First-principles data

- In2PAs (P-4m2, no. 115): PBE+D3(BJ) mean atomic volume 27.1 Å³ per atom
- K2SbNbO6 (Pmm2, no. 25): RPBE calculated smallest direct gap 1.546 eV